DFT results

Ti4WIn3 [P4/mmm], neutral W vacancy, 32-atom cell, from the pure elements; r²SCAN; defect formation enthalpy ΔH_f 1.9 eV
YAgSeTe [Cmm2], neutral Se-on-Ag antisite, 32-atom cell, from the pure elements; r²SCAN; defect formation enthalpy ΔH_f 1.1 eV
SnGe7 [Imm2], neutral Sn vacancy, 32-atom cell, Ge-rich; LDA (remark: doubtful: it includes the strain energy of another functional's geometry); defect formation enthalpy ΔH_f 3.1 eV
AuCuSn2 [P-3m1, trigonal], neutral point defect v_{Sn} (next to 6 Au), pure-element reservoirs, 36-atom supercell; MACE-MPA-0 (machine-learned potential); defect formation enthalpy ΔH_f 1.0 eV
SrIn4Ga3 [P4/mmm, tetragonal], neutral point defect v_{Sr}, pure-element reservoirs, 32-atom supercell; HSE06 (remark: doubtful: it includes the strain energy of another functional's geometry); defect formation enthalpy ΔH_f 2.0 eV
SrPdNiZn [R3m, rhombohedral], neutral point defect Zn_{Pd}, pure-element reservoirs, 32-atom supercell; optPBE-vdW (remark: doubtful: it includes the strain energy of another functional's geometry); defect formation enthalpy ΔH_f 0.5 eV
IrAgCu6 [P4/mmm, tetragonal], neutral point defect Cu_{Ir}, pure-element reservoirs, 32-atom supercell; PET-MAD-S 1.6 (machine-learned potential); defect formation enthalpy ΔH_f -0.2 eV
Sc2GaAl5N8 [Cm, monoclinic], neutral point defect Ga_{i}, pure-element reservoirs, 32-atom supercell; MACE-MPA-0 (machine-learned potential); defect formation enthalpy ΔH_f 6.2 eV
La5PdCu2 [Fmmm, orthorhombic], neutral point defect Cu_{Pd}, pure-element reservoirs, 32-atom supercell; r2SCAN+SOC (remark: doubtful: it includes the strain energy of another functional's geometry); defect formation enthalpy ΔH_f 1.4 eV
TaPt4 [C2/m, monoclinic], neutral point defect v_{Ta}, Pt-rich limit, 30-atom supercell; r2SCAN+D3(BJ)+SOC (remark: doubtful: it includes the strain energy of another functional's geometry); defect formation enthalpy ΔH_f 2.0 eV
Mg3Y3IrCuZn [P3, trigonal], neutral point defect C_{i}, pure-element reservoirs, 27-atom supercell; PBEsol; defect formation enthalpy ΔH_f 0.8 eV
Ti2PdN [P6_3/mmc, hexagonal], neutral point defect v_{N}, pure-element reservoirs, 32-atom supercell; HSE06 (remark: doubtful: it includes the strain energy of another functional's geometry); defect formation enthalpy ΔH_f 4.2 eV
Y6RuO12 [R-3, rhombohedral], neutral point defect H_{i}, pure-element reservoirs, 38-atom supercell; vdW-DF2 (remark: doubtful: it includes the strain energy of another functional's geometry); defect formation enthalpy ΔH_f -0.3 eV
In2Ga5Sb7 [R3m, rhombohedral], neutral point defect v_{In} (site 2 of 2), pure-element reservoirs, 42-atom supercell; PET-OMat-S (machine-learned potential); defect formation enthalpy ΔH_f 1.5 eV
HfOsAs [P31m, trigonal], neutral point defect v_{Os}, pure-element reservoirs, 27-atom supercell; r²SCAN (remark: doubtful: it includes the strain energy of another functional's geometry); defect formation enthalpy ΔH_f -0.1 eV
Sc5O2 [P-1, triclinic], neutral point defect v_{O}, Sc-rich limit, 28-atom supercell; HSE06 (remark: doubtful: it includes the strain energy of another functional's geometry); defect formation enthalpy ΔH_f -0.1 eV
Ni3InSnSe2 [R-3m, rhombohedral], neutral point defect v_{Sn}, pure-element reservoirs, 28-atom supercell; AM05 (remark: doubtful: it includes the strain energy of another functional's geometry); defect formation enthalpy ΔH_f 1.6 eV
Sc4PdAu2Ga [R-3m, rhombohedral], neutral point defect Pd_{Sc} (14-fold site), pure-element reservoirs, 32-atom supercell; PBEsol; defect formation enthalpy ΔH_f 0.2 eV
SrRhF6 [R-3m, rhombohedral], neutral point defect F_{i}, pure-element reservoirs, 24-atom supercell; PBEsol; defect formation enthalpy ΔH_f 0.6 eV
post-perovskite NaZnF3, neutral point defect v_{F} (site 2 of 2), pure-element reservoirs, 30-atom supercell; PBEsol; defect formation enthalpy ΔH_f 5.4 eV
La6P5S [C2/m], neutral P vacancy (site 2 of 3), 36-atom cell, from the pure elements; SG4 (remark: doubtful: it includes the strain energy of another functional's geometry); defect formation enthalpy ΔH_f 3.4 eV
NbAu4Ag [P4/mmm, tetragonal], neutral point defect v_{Ag}, pure-element reservoirs, 24-atom supercell; optB88-vdW (remark: doubtful: it includes the strain energy of another functional's geometry); defect formation enthalpy ΔH_f 0.8 eV
TaPt9Cu2 [P4/mmm, tetragonal], neutral point defect v_{Pt} (site 1 of 4), pure-element reservoirs, 24-atom supercell; SOGGA (remark: doubtful: it includes the strain energy of another functional's geometry); defect formation enthalpy ΔH_f 2.3 eV
TiMo3Se3Te5 [P1], neutral Te vacancy (site 1 of 5), 24-atom cell, from the pure elements; LDA (remark: doubtful: it includes the strain energy of another functional's geometry); defect formation enthalpy ΔH_f 3.1 eV
SnGe9Si6 [R3m, rhombohedral], neutral point defect v_{Ge} (site 8 of 9), pure-element reservoirs, 48-atom supercell; SevenNet-0 (machine-learned potential); defect formation enthalpy ΔH_f 1.1 eV
Sr2FeNiO6 [Fm-3m, cubic], neutral point defect v_{Ni}, pure-element reservoirs, 40-atom supercell; r²SCAN; defect formation enthalpy ΔH_f 5.6 eV
Ra2MgSb2 [Ibam, orthorhombic], neutral point defect v_{Sb}, pure-element reservoirs, 30-atom supercell; TPSS (remark: doubtful: it includes the strain energy of another functional's geometry); defect formation enthalpy ΔH_f 3.3 eV
Sn2SSe3 [P3m1], neutral S vacancy (site 1 of 2), 36-atom cell, from the pure elements; r2SCAN+D3(BJ)-ATM; defect formation enthalpy ΔH_f 1.6 eV
UCo2Si2 [Fmmm], neutral Co vacancy, 30-atom cell, from the pure elements; PBEsol; defect formation enthalpy ΔH_f 1.4 eV
AgSbO3 [C2/m, monoclinic], neutral point defect v_{O} (site 2 of 2), pure-element reservoirs, 30-atom supercell; r2SCAN+D4; defect formation enthalpy ΔH_f 3.4 eV
Cd5STe4 [Cm, monoclinic], neutral point defect Te_{Cd} (site 3 of 5), pure-element reservoirs, 30-atom supercell; HSE06 (remark: doubtful: it includes the strain energy of another functional's geometry); defect formation enthalpy ΔH_f 2.7 eV
In2BiSbTe4 [P2/m, monoclinic], neutral point defect In_{Bi}, pure-element reservoirs, 32-atom supercell; PBEsol (remark: doubtful); defect formation enthalpy ΔH_f -0.3 eV